r2SCAN with HSE06 band edges predicts that a zinc vacancy in ordered Cd0.75Zn0.25O in Pmn2_1, No. 31 (remark: further charges may be stable) has a (2+/0) thermodynamic transition level above the valence band edge of 0.62 eV, a (2+/0) thermodynamic transition level below the conduction band edge of 0.68 eV, a (0/-) thermodynamic transition level above the valence band edge of 1.03 eV, a (0/-) thermodynamic transition level below the conduction band edge of 0.28 eV, a (-/2-) thermodynamic transition level above the valence band edge of 1.15 eV and a (-/2-) thermodynamic transition level below the conduction band edge of 0.16 eV.

r2SCAN+rVV10 with HSE06 band edges predicts that a selenium-on-indium antisite defect in In2SeTe2 in Cc, No. 9 (at (0.05, 0.26, 0.51) on Wyckoff site 4a, growth optimized to form this defect) has a midgap formation energy of 1.70 eV.

r2SCAN+rVV10 gives the (10-4) surface of KYGeS4 in P21 (ending in K (out of K2Y2) over S, half a plane of K2Y2, Ge, 3 S, S, 3 S, Ge, KY2 (out of K2Y2) and Ge, from the bulk band edges) an ionisation energy of 4.25 eV.

r²SCAN predicts that the half-Heusler PtSnTi(100) surface (TiSn-terminated, with Pt beneath) has a workfunction of 3.96 eV.

r²SCAN predicts that Cd on Ga's site next to Li on Ga's site in wurtzite GaN in P63mc (remark: the host may rearrange around Cd_Ga–Li_Ga(0)) has a metastable (0/-) thermodynamic transition level above the valence band edge of 0.25 eV.

r2SCAN with HSE06 band edges gives Li vacancy in Li6Nb2O7 in P-1 (site 2i at 0.26 0.12 0.15) (remark: further charges may be stable; By its imaginary polar vibration the perfect crystal would distort at 0 K, and these numbers are for the undistorted form) a number of unpaired electrons in the +3 charge state of 0.00, a number of unpaired electrons in the +2 charge state of 1, a number of unpaired electrons in the +1 charge state of 0.00 and a number of unpaired electrons in the -1 charge state of 0.00.

HSE predicts that Al on Mg's site in post-perovskite MgGeO3 in Cmcm has a (+/0) thermodynamic transition level above the valence band edge of 4.72 eV and a (+/0) thermodynamic transition level below the conduction band edge of 0.01 eV.

r2SCAN+rVV10 with HSE06 band edges predicts that fluorine on the sulfur site in tungstenite (tungsten disulfide) in P6_3/mmc, No. 194 has a ZPL energy for electron capture by the +1 charge state of 0.81 eV, a relaxation energy for electron capture in charge state +1 of 0.39 eV, an average vibrational quantum for electron capture by a centre of charge +1 of 25 meV, a lower bound on the electron–phonon coupling strength (Huang–Rhys S) for electron capture at defect charge +1 of 15.5, a classical nonradiative multiphonon (NMP) barrier for electron capture in charge state +1 of 0.12 eV and a photoluminescence peak energy for radiative recombination of a conduction-band electron with the defect in charge state +1 of 0.43 eV.

r²SCAN gives a defect pair of magnesium on the titanium site and aluminum on the titanium site in rutile titanium dioxide (remark: sensitive to the host's soft mode) a binding energy of the complex for (Al_Ti–Mg_Ti)^3- from Al_Ti^- + Mg_Ti^2- (positive means attraction) of 0.07 eV.

r²SCAN predicts that a cadmium vacancy in zincblende cadmium telluride has a metastable (0/-) thermodynamic transition level above the valence band edge of 0.14 eV and a metastable (-/2-) thermodynamic transition level above the valence band edge of 0.32 eV.

r²SCAN predicts that the NiPRh(100) surface in P4/nmm, No. 129 (NiPRh-terminated, with NiPRh beneath) has a direction-averaged surface stress (tensile positive) of 1.2 N/m.

r2SCAN+rVV10 predicts that IO2Ta in Cmcm, No. 63 has a calculated monolayer band gap of 0.97 eV, a calculated minimum direct band gap of the monolayer of 1.39 eV and a calculated SOC-included band gap Eg of the monolayer of 0.97 eV.